crystal  symmetry  case  method  remark  E_a of the net-transport (non-tracer) diffusivity of Sc along b at 300 °C [eV]  log10 of the mass-transport (non-tracer) diffusion coefficient of Sc along the b axis in cm²/s at 100 °C  log10 of the mass-transport (non-tracer) diffusion coefficient of Sc along the b axis in cm²/s at 300 °C  log10 of the mass-transport (non-tracer) diffusion coefficient of Sc along the b axis in cm²/s at 400 °C
ScSi  Cmcm  0.2 at.% excess Si  PBEsol + transition-state theory with r2SCAN vibrations  the same calculation in r2SCAN missed its lab check on diffusion in compounds; a lower path may exist  2.74  -41.5  -28.6  -25.0